rock salt magnesium oxide, hydrogen interstitial neighboring titanium at the magnesium position, charge -1, C3v symmetry, local vibrational mode: the 2nd highest of 2, 2-fold degenerate
functional: DFT (r2SCAN)
KE(defect H)/KE(mode): 0.97

Si(110), with one H on each top Si atom, then modified (added HF: 4.8 per nm²), recoil ejection of H from the surface, kick along the outward normal to the H atom, which has 1 H-Si bond to the surface and lies 0.05 Å below the highest atom, 1.25 nm² cell at 0 K
functional: r2SCAN molecular dynamics
remark: this method missed its lab check on differences between elements' cohesive energies
threshold recoil energy: 4.22 eV
minimum recoil energy for ejection over the removal energy at frozen geometry: 1.11

Ti2AlN (titanium aluminum nitride) [P6_3/mmc], lithium interstitial
functional: PBEsol on r2SCAN geometries
remark: not checked against measurements
dissolution energy of Li, referenced to bulk Li: 1.94 eV

hafnon (hafnium silicate), oxygen divacancy, defect charge of +2
functional: DFT (r2SCAN)
remark: such values missed their lab check
initial-state contribution to the O 1s XPS binding-energy shift from the pristine crystal, averaged over 2 atoms 5.4 Å from the defect centre: 0.93 eV

amorphous ternary oxide containing indium and gallium in a mole ratio of 1 to 2, O atom (bonded to 1 In and 2 Ga; 3.26 Å from the defect) at interstitial H (charge -1; as a hydroxyl; nearest metals Ga at 2.5 Å, Ga at 2.6 Å, In at 2.9 Å, In at 3.1 Å and Ga at 3.3 Å)
functional: LAK on r2SCAN geometries
remark: such values missed their lab check; a learned potential made the glass; it may ionize in a larger cell; metals trap two of the electrons, and in HSE06 such forms are almost never as stable as charge +1
C_Q (e²qQ/h) of ¹⁷O: 3.97 MHz

intermediate in the aqueous cleavage of the Si-O bond of Si(OH)2-O in the ring Si(OH)2O(SiH2O)2 (a cluster model of strained SiO2) by OH⁻ with N(CH3)4⁺, 3 further explicit waters, etchant at 1 mol/L, its parts already together, associative path; at this point: adduct
functional: B3LYP-D4/C-PCM
silicon–oxygen separation along the bond to the leaving group: 1.683 Å

amorphous CaMgSi2O6, reaction Mg-O + NH3 → Mg-NH2 + H-O of one molecule with one Mg-O bond, at one 1.96 Å bond picked as typical, with the attacked Mg bonded to 4 O, and the leaving O to 1 Si, 1 Mg and 1 Ca at angles of 104° and 127° to the bond
functional: PBE0-D3(BJ) on r2SCAN+rVV10 geometries
remark: barely checked against measurements; a learned potential made the glass; other bonds change too; probably about 0.2 eV too low, to judge by coupled cluster on molecules; the search is unsure in glasses with a metal; includes the molecule's move from another atom, where it may react more easily; the attacked bond doesn't fully break
Ea (from the molecule's lowest state next to the bond): 1.71 eV

gaseous AlMe, name: methylaluminium
functional: binary-encounter-Bethe (BEB) theory on G0W0 levels//ωB97X-D3(BJ)
remark: not checked against measurements
Maxwellian electron-impact ionization rate coefficient at Te = 2 eV: 7.6e-16 m³/s
Maxwellian electron-impact ionization rate coefficient at Te = 3 eV: 4e-15 m³/s
Maxwellian electron-impact ionization rate coefficient at Te = 5 eV: 1.8e-14 m³/s
Maxwellian electron-impact ionization rate coefficient at Te = 10 eV: 7.1e-14 m³/s

the reactant complex of the gas-phase oxidative addition RhCp(CO) + H2S → RhHCp(SH)(CO), singlet
functional: PBE0-D3(BJ)//ωB97X-D3(BJ)
remark: not checked against measurements
enthalpy change from the free reactants at 298 K: -137.3 kJ mol⁻¹

initially bare amorphous HfO2, then modified (O replaced by 2 Cl: 2.5 per nm²), recoil ejection of HfCl from the surface, kick along the outward normal to the group HfCl as a whole with ligands that it shared with its neighbours, which has 3 Hf-O, 3 Hf-Cl and 1 Cl-Hf bonds to the surface and whose Hf lies 3.63 Å below the highest atom, 1.19 nm² cell at 0 K, one trajectory after a recoil of 19.79 eV, the departing fragment being the kicked atoms with any ligands that hung on them, less any that have broken away
functional: r2SCAN molecular dynamics
remark: may be off, as the trajectory didn't conserve energy well; a learned potential made the glass
Δz(t = 13.94 fs) of the outgoing fragment: 0.57 Å
Δz(t = 25.82 fs) of the outgoing fragment: 1.01 Å
Δz(t = 40.99 fs) of the outgoing fragment: 1.51 Å
Δz(t = 58.67 fs) of the outgoing fragment: 2.01 Å
Δz(t = 79.24 fs) of the outgoing fragment: 2.52 Å
Δz(t = 103.26 fs) of the outgoing fragment: 3.03 Å

uncovered (110) face of molybdenum, band of the C-H stretch of CH3 bonded to N (the higher in wavenumber of 2 such; 2 modes per cell) at the reacting site before the step NMe2* → MeN=CH2* + H* (earlier: NMe2 is adsorbed alone), in-plane cell area of 1.1 nm²
functional: DFT-PBEsol
remark: not checked against measurements
per-cell infrared absorption intensity for light polarized normal to the surface: 48 km/mol

α-Al2O3 [R-3c], interstitial N, net spin 1 μB at charge 0 and 0 μB at charge -1, in a metastable form at charge -1
functional: hybrid DFT (HSE06)
mass-weighted atomic displacement between the relaxed 0 and -1 charge states: 1.67 amu^½ Å
maximum ionic displacement between the 0 and -1 charge states: 0.24 Å

Si0.5Ge0.5(100)-(2×1) with one Cl per dimer atom, etch step H(g) → H (on its neighbour Si), with the surface's Si-Si parted (the first reaction of H• near the Si-Si back bond of (*Ge)(*GeCl)(*Si)SiCl), surface area of 1.22 nm² per cell
functional: r2SCAN+rVV10
remark: this method missed its lab check on barriers; a lower path may exist; another bond may react more easily; one random arrangement of the alloy; semilocal DFT tends to lower or remove radicals' barriers; the saddle may be that of another motion
forward activation barrier starting from the adsorbed reactant: 0.02 eV
energy of the transition state relative to the isolated reactants: -0.05 eV
reverse activation energy: 0.97 eV
maximum energy climb along the reaction path, from any state to a later one: 0.02 eV

shorted metal-ferroelectric-metal structure of Pca2_1 HfO2(001) with V-terminated VN(111) as top and bottom electrodes, 8 cation layers, rock-salt VN strained to match the film, abrupt interfaces, single domain, polarization referenced to cubic fluorite
functional: spin-polarized r2SCAN+rVV10 on geometries relaxed without spin
remark: the same calculation in r2SCAN+rVV10 missed its lab check; includes any change in the interface's bonding
change in electron Schottky barrier height on polarization reversal (P away from minus toward the electrode): -0.52 eV

Al(N(CH3)2)(iPr-amd) adsorbed on Al/Cu-terminated η2-CuAl(001) (axes b < c < a), iPr-amd: N,N'-diisopropylacetamidinate
functional: rev-vdW-DF2
sum of net atomic Bader charges over the adsorbate: 0.26 e
ΔΦ (after minus before adsorption) at one adsorbate per 1.48 nm²: -1.28 eV
harmonic ν_max of the adsorbate: 3062 cm⁻¹

indium phosphide (InP) [F-43m], ordered alloy formed by replacing 1 out of every 8 In atoms with Ga, cell formula In7GaP8, SG F-43m, charge 0, tensile axis [111], other σij = 0
functional: DFT (r2SCAN)
deformation energy ΔE at 13.8% strain in tension: 146.5 meV per atom
deformation energy ΔE at 15% strain in tension: 168.9 meV per atom
deformation energy ΔE at 17.5% strain in tension: 212.1 meV per atom

unsupported (011) nanosheet comprising 8 cationic layers of orthorhombic Pca21-ZrO2, substitutional N (positive side) and F (negative side) on O sites, 1 of each per 38 Å², polar c-axis
functional: LDA on r2SCAN+rVV10 geometries
remark: not checked against measurements
E_vac(P+ face) − E_vac(P− face): -0.21 eV

a-InGaZnO (In:Ga:Zn = 2:1:3), Zn atom (bonded to 5 O; to 4 O without the defect; 3.97 Å from the defect) at an O vacancy holding two H (charge 0; as two H on metals; the missing O was bonded to 4 In; nearest metals In at 2.2 Å, In at 2.3 Å, In at 2.4 Å, In at 2.8 Å and Zn at 3.0 Å)
functional: DFT (r2SCAN)
remark: such values missed their lab check; a learned potential made the glass
⁶⁷Zn quadrupole coupling C_Q (eQV_zz/h): -32.3 MHz
asymmetry parameter of the nuclear quadrupole interaction: 0.64

wurtzite GaN [P63mc], Ca on Ga's site next to Fe on Ga's site, charge -1, spin 5/2, about Cs symmetry, nucleus: Fe with 4 N at 1.89 to 2.00 Å, part of the defect and with the most spin
functional: r2SCAN on HSE06 geometries
Voronoi spin population of the atom: 3.950 electrons

one vanadium atom on free-standing monolayer 1H-TaS2 with oxygen in place of one sulfur of the upper face, at the site where it settles coming from above
functional: rev-vdW-DF2
electrons lost by V according to Bader charge analysis: 1.12 e
Hirshfeld magnetic moment of V: 0.40 μB
total magnetic moment: 0.6 μB
shortest V–O interatomic distance: 1.84 Å
shortest V–S interatomic distance: 2.22 Å
shortest V–Ta interatomic distance: 2.67 Å

amorphous SiO2 with 2.1 OSiMe3 and 2.1 OH per nm², surface Si atom (bonded to O and 2 C, and to C of the adsorbate; 1.8 Å below the adsorbate-free surface's top heavy atom) beside reacted CO (turned into C2H3O (with CH3 from the slab, on Si)), coverage 0.69 per nm²
functional: PBEsol ΔSCF on r2SCAN+rVV10 geometries
remark: its lab check passed, but had no case like this; one small patch, and a learned potential made the glass; the surface is metastable, as it has a lower form; other products may be lower
EB(Si 2p3/2) (adsorbate-free surface E_vac = 0, calibrated to one experimental line): 105.74 eV
Si 2p3/2 relative binding energy (substrate line set to zero): -2.38 eV

HZO (HfZrO4) [Pc], gallium at the hafnium position neighboring carbon at the oxygen position, polar orthorhombic phase, Hf and Zr in alternate (001) planes, charge 0, spin 1/2, on the O site with 2 Hf and 1 Zr at a mean 2.11 Å, about C1 symmetry, nucleus: O with 1 Ga at 1.95 Å and 2 Zr at 2.02 to 2.10 Å, 2.96 Å from the atom with the most spin
functional: r2SCAN on HSE06 geometries
remark: this charge is never the stable one
Voronoi spin population of the atom: 0.018 electrons

a-InGaZnO4 surface at a coverage of 6.9 OH/nm², band of the Si-O stretch of O bonded to Ga and Si (one mode per cell) at the reacting site before the step O-H* + O-SiH2(NEt2)* → (O)2SiH2* + HNEt2 (earlier: SiH2(NEt2)2 binds at O-H and loses NEt2 as HNEt2), in-plane cell area of 1.2 nm²
functional: DFT-PBEsol
remark: such values missed their lab check in r2SCAN+rVV10; one small patch, and a learned potential made the glass
vibrational frequency in the harmonic approximation: 947 cm⁻¹

bare β-Ga2O3(010), ordered monolayer of the phosphonic acid C18H39O3P (R-PO(OH)2 → RPO3H* + H*, R = octadecyl, H* on a surface anion)
functional: BEEF-vdW on rev-vdW-DF2 geometries
remark: not checked against measurements; the uncoated surface has a lower, rebuilt form; a small difference, which magnifies errors; at one density or more, protons moved, so the layer isn't quite the equation's product; at one density or more, includes a rearrangement of the surface
reaction energy per additional molecule as coverage goes from 1.46 to 2.91 nm⁻² (negative if favourable): -3.8 eV
reaction energy per additional molecule as coverage goes from 2.91 to 4.37 nm⁻² (negative if favourable): -3.0 eV

amorphous ternary oxide containing indium and gallium in a mole ratio of 3 to 1, O atom (bonded to 3 In; 3.60 Å from the defect) at interstitial H (charge +1; as a hydroxyl; nearest metals Ga at 2.4 Å, In at 2.6 Å, In at 2.7 Å, In at 2.8 Å and In at 3.1 Å)
functional: HSE06 on r2SCAN geometries
remark: such values missed their lab check; a learned potential made the glass; the sign means little, as η is near 1
C_Q (e²qQ/h) of ¹⁷O: -5.06 MHz

amorphous In-Ga oxide (In:Ga = 1:1), In atom (bonded to 5 O; 3.84 Å from the defect) (the higher in shift of 2 such) at an O vacancy holding one H (charge +1; as H on metal; the missing O was bonded to 1 In and 2 Ga; nearest metals Ga at 1.6 Å, In at 2.1 Å, Ga at 2.1 Å, In at 3.5 Å and Ga at 3.7 Å)
functional: DFT (r2SCAN)
remark: not checked against measurements; a learned potential made the glass; without the cell's charged background, about 0.2 eV higher per unit of positive charge; with the core hole its sign may differ
In 1s binding energy shift without final-state effects, relative to the In average in the defect-free film: -0.02 eV
change in the atom's initial-state In 1s binding energy on introducing the defect: -0.01 eV

a-InGaZnO (In:Ga:Zn = 1:3:6), Zn atom (bonded to 4 O; 2.34 Å from the defect) at an O vacancy holding one H (charge -1; as H on metal; the missing O was bonded to 1 In, 1 Ga and 2 Zn; nearest metals Zn at 1.9 Å, Zn at 2.0 Å, Ga at 2.0 Å, In at 2.2 Å and Zn at 2.8 Å)
functional: DFT (r2SCAN)
remark: not checked against measurements; a learned potential made the glass; it may ionize in a larger cell; metals trap two of the electrons, and in HSE06 such forms are almost never as stable as charge +1; without the cell's charged background, about 0.2 eV higher per unit of positive charge; with the core hole its sign may differ
Zn 1s binding energy shift without final-state effects, relative to the Zn average in the defect-free film: 0.28 eV
change in the atom's initial-state Zn 1s binding energy on introducing the defect: -0.04 eV

a-InGaZnO (In:Ga:Zn = 3:2:1), O atom (bonded to 3 In; 3.66 Å from the defect) at an O vacancy (charge +2; the missing O was bonded to 4 In; nearest metals In at 2.3 Å, In at 2.5 Å, In at 2.6 Å, In at 2.9 Å and In at 3.2 Å)
functional: LAK on r2SCAN geometries
remark: such values missed their lab check; a learned potential made the glass
C_Q (e²qQ/h) of ¹⁷O: 4.74 MHz

aqueous-phase scission of the germanium–silicon bond in Ge(SiH3)(OH)2-SiH3 (a molecular model for SiGe) by HF, 4 more waters included explicitly, 1 mol dm⁻³ etchant, proceeds directly with no adduct
functional: LC-ωPBE-D3(BJ)/SMD//B3LYP-D4
remark: this method missed its lab check; the change with temperature is unreliable; ωB97M-V's barriers for Ge and SiGe are far above those from measured etch rates
log10 of the Eyring rate constant per bond (s⁻¹) at 80 °C and 1 M etchant: -12.8

amorphous ternary oxide containing indium and zinc in a mole ratio of 1 to 1, O vacancy holding one H (charge 0; as H on metal; the missing O was bonded to 2 In and 1 Zn; nearest metals Zn at 1.9 Å, In at 2.1 Å, In at 2.9 Å, In at 3.2 Å and In at 3.4 Å)
functional: hybrid DFT (HSE06)
remark: not checked against measurements; a learned potential made the glass; it may ionize in a larger cell
energy relative to the average of the two neighboring charge states (positive if this form is never stable): 1.36 eV

trimolybdenum silicide (Mo3Si) [Pm-3n], potassium diffusing by the vacancy mechanism, substitutional on the Mo site, paired with V_Mo
functional: RPBE on r2SCAN geometries
remark: not checked against measurements; activation energies built on it missed their lab check
Em along [010]: 4.08 eV
Em (3D), upper bound: 4.58 eV
E_saddle,max (solute hops) − E_min (solute–vacancy pair): 4.08 eV

Os-Al compound OsAl [Pm-3m], osmium vacancy (V_Os) diffusion, native-atom diffusion, not impurity diffusion
functional: DFT (r2SCAN)
ΔV_rel (ground state): -1.9 Å3
relaxation volume at the saddle point: 2.0 Å3